DFT results

Calculations on the transfer of one hydrogen atom from SiH2Cl2* to the surface, leaving SiHCl2*, on NiSi(111) (Ni/Si-terminated, 2.6 preadsorbed PF3/nm²) (1.16 nm² cell) with r2SCAN+rVV10//rev-vdW-DF2 (remark: the same calculation in rev-vdW-DF2 missed its lab check on clean surfaces' barriers; the barrier may be too high, as the path starts above the reactants' lowest state; the layer rearranges into a higher form than its reference, and a lower one may exist) yield a reaction barrier measured from the adsorbed reactant of 0.62 eV, an Ea of the reverse step, with the products adsorbed apart as the reference of 2.17 eV and a transition-state energy referenced to the vapour-phase reactant of 0.19 eV. With HSE06 (partly with r2SCAN force constants) + T-matrix, we obtain for Be substituting for C (Be_{C}) in 4H-silicon carbide in P63mc (4H polytype, quasi-cubic (k) C site, charge -2) (remark: not checked against measurements; the defect's scattering is probably a little low; a charged defect's resonance can depend on the cell's size; the change in the bonds probably reaches beyond the atoms calculated) a lowest resonant phonon-scattering frequency, sharp or broad, from the scattering phase shifts of 8.4 THz. Calculations on an O atom (neighbours Ga at 1.86 Å (which has 4 O), Ga at 2.04 Å (5 O), Zn at 2.14 Å (5 O), In at 2.41 Å (6 O); 2.33 Å from the defect) at an O vacancy (charge +2; the missing O was bonded to 2 Ga and 1 Zn; nearest metals Ga at 2.0 Å, Zn at 2.2 Å, Ga at 2.2 Å, Ga at 2.9 Å and Ga at 2.9 Å) in amorphous 1:3:2 indium-gallium-zinc oxide with r2SCAN ΔSCF (remark: not checked against measurements; a learned potential made the glass; without the cell's charged background, about 0.2 eV higher per unit of positive charge) yield an EB(O 1s) − ⟨EB(O 1s, defect-free film)⟩ of 0.50 eV. With HSE06 ΔSCF on r2SCAN geometries, we obtain for an In atom (with a share of the trapped electrons; neighbours O at 2.08, 2.18 and 2.22 Å; nearest metal Zn at 2.97 Å; 5.04 Å from the defect) at an O vacancy holding one H (charge -1; as H on metal; the missing O was bonded to 1 In and 2 Zn; nearest metals Zn at 1.7 Å, Zn at 1.9 Å, In at 2.1 Å, Zn at 3.3 Å and Zn at 3.5 Å) in amorphous In-Zn oxide (In:Zn = 1:1) (remark: not checked against measurements; a learned potential made the glass; it may ionize in a larger cell; metals trap two of the electrons, and in HSE06 such forms are almost never as stable as charge +1; without the cell's charged background, about 0.2 eV higher per unit of positive charge) an EB(In 3d) − ⟨EB(In 3d, defect-free film)⟩ of -0.95 eV. With PBEsol ΔSCF on HSE06 geometries, we obtain for an O atom (bonded to 2 Zn at 1.97 to 2.29 Å and 2 In at 2.14 to 2.21 Å; 2.6 Å from the defect's centre; 3.2 Å into the amorphous In3GaZn2O8 from the interface) at an O vacancy (charge 0; 5.2 Å into the amorphous In3GaZn2O8 from the interface) in a stack of all-amorphous Al2O3-on-In3GaZn2O8 stack (remark: atoms' shifts narrowly missed their lab check; one small model of the interface) an O 1s chemical shift from the average binding energy in the bulk-like region of the amorphous In3GaZn2O8 in the absence of the defect of -0.18 eV, an initial-state O 1s CLS vs. the mean line of the defect-free a-In3GaZn2O8 interior of 0.12 eV and a final-state contribution to the O 1s core-level shift relative to the mean line inside defect-free amorphous In3GaZn2O8 of -0.30 eV. Calculations on aqueous Si-F bond hydrolysis in the halogen-etched Si model cluster Si(SiH3)3-F (no further explicit waters, etchant at 1 mol/L, direct path with no adduct) with ωB97M-V/SMD//B3LYP-D4 (remark: this method missed its lab check) yield a ΔGRC relative to isolated reactants (T = 25 °C) of 12.1 kJ/mol, a Gibbs free energy of the transition state (Si–O formation, Si–F cleavage and H transfer) relative to the separated reactants at 25 °C of 126.9 kJ/mol and a G(product complex) − G(separated reactants) at 25 °C of 36.5 kJ/mol. With TASK on r2SCAN geometries, we obtain for AlSb (F-43m) with S on 6.25% of the Sb sites (1.1×10²¹ cm⁻³) (periodic array of neutral dopants, at the undoped r2SCAN+rVV10 lattice, no spin-orbit coupling) (remark: not checked against measurements; the band is ill-defined, so it's taken as rigid; dopant states pin the Fermi level, so the carrier count is an estimate) a Fermi level relative to the conduction band minimum of 0.258 eV. Calculations on a shorted thin-film capacitor of wurtzite-structured Al0.86B0.14N(0001) with Nb-terminated NbN(111) as top and bottom electrodes (8 cation planes thick, ordered alloy with zigzag chains of the rarer cation, rock-salt NbN strained to fit the film, single domain) with r2SCAN+rVV10 (remark: not checked against measurements; an electrode reconstructed; an interface reacted) yield a polarisation perpendicular to the film for its central atomic structure at E = 0, relative to the h-BN-like layered phase of 140.0 μC/cm², an electric displacement field (D) at the film midplane of 141.1 μC/cm² and a through-thickness strain in the middle of the film relative to bulk strained to the same in-plane lattice of 0.2 %. With HSE06//r2SCAN+rVV10, we obtain for the reaction HF(g) → HF(surface, split or whole) on SrTiO3(001) (tetragonal, TiO2-terminated), bare before adsorption of 5.0 HF per nm² (1.21 nm² cell) (remark: not checked against measurements; a rebuilt layer, which a real surface needn't reach) a ΔEr averaged over coverage from 0 to this value of -1.79 eV and a ΔEr averaged over the coverage interval starting at 2.5 nm⁻² and ending at this coverage of -1.76 eV. With r2SCAN + Landauer transport, we obtain for the Σ = 3 asymmetric tilt GB in B1 HfN with (22-1) and (001) boundary planes about [1-10] (remark: this method missed its lab check on pure metals' clean boundaries; a lower structure may exist; may not be converged) an area-normalized resistance of 2.04 fΩ m², a mean probability of electron backscattering into the (22-1) grain for incidence from that grain of 70.9 %, a mean probability of electron backscattering into the (001) grain for incidence from that grain of 68.1 % and a specific Landauer conductance (per unit area) of 0.3408 ×10¹⁵ S/m². With PBE0-D3(BJ)/SMD//B3LYP-D4, we obtain for H3PO4-mediated Si–O bond scission in the SiO2 model cluster Si(OH)2F-OSiH3 in water (no further explicit waters, etchant at 1 mol/L, associative path) (remark: this method missed its lab check) an overall free-energy barrier ΔG‡ (25 °C, largest climb from the reactants or any earlier minimum) of 56.4 kJ/mol and a log10(k_Eyring/s⁻¹) per bond at 25 °C with 1 mol/L etchant of 2.9. With LAK on r2SCAN geometries, we obtain for cubic BN (F-43m) with Si on 3.12% of the N sites (2.7×10²¹ cm⁻³) (periodic array of neutral dopants, at the undoped r2SCAN lattice, site symmetry 3m, no spin-orbit coupling) (remark: not checked against measurements; another form is close in energy, and other methods may prefer it) a calculated mean energy of the second-lowest minority-spin Si p level in the gap (above the valence band edge) of 2.92 eV, a calculated bottom of the second-lowest minority-spin Si p level in the gap (above the valence band edge) of 2.66 eV, a calculated top of the second-lowest minority-spin Si p level in the gap (above the valence band edge) of 3.14 eV, a filling of the second-lowest minority-spin Si p level in the gap of 0.0 % and a share on Si of the second-lowest minority-spin Si p level in the gap of 27 %. With r2SCAN on HSE06 geometries, we obtain for a defect pair of F substituting for O and La substituting for Hf (F_{O}–La_{Hf}) in polar orthorhombic hafnium oxide in Pca21 (charge +1, spin 1/2, on the O site with 3 Hf at a mean 2.10 Å, about C1 symmetry, nucleus: O with 3 Hf at 2.03 to 2.14 Å, 4.54 Å from the atom with the most spin) (remark: a lower, rearranged state exists; the electron may be partly the host's own) a CQ(¹⁷O) of 1.29 MHz and an atomic spin population (Voronoi partitioning) of 0.028 electrons. Calculations on Pb on Si's site in beta-Si3N4 in P63/m (neutral, averaged over directions) with PBEsol (partly with r2SCAN force constants) + T-matrix and Boltzmann transport (remark: the same calculation in r2SCAN missed its lab check; this method makes the pure crystal's conductivity far too high; a defect's relative effect may be much too large) yield a n_defect for a 10% reduction in κL at 300 K of 1.6e+18 cm^-3 and a n_defect for a 50% reduction in κL at 300 K of 2.8e+19 cm^-3. With DFT (r2SCAN), we obtain for B on Ga's site next to a vacancy of As in zinc-blende GaAs in F-43m (charge +3, C3v symmetry, atom: the defect's B, with 3 As as neighbours) a highest local vibrational mode (LVM) frequency with only this atom allowed to move of 593 1/cm, a single-atom vibrational frequency along the axis of intermediate stiffness with all other atoms frozen of 593 1/cm and a lowest vibrational wavenumber from the single-atom partial Hessian (all other atoms frozen) of 367 1/cm. Calculations on the IrF6···CH3C(O)OH reactant complex on the gas-phase protonolysis pathway to Ir(CH3C(O)O)F5 + HF (quartet) with r2SCAN-D4//ωB97X-D3(BJ) (remark: not checked against measurements; strong spin-orbit coupling is left out) yield a 298 K enthalpy referenced to the isolated reactants of 22.5 kJ/mol.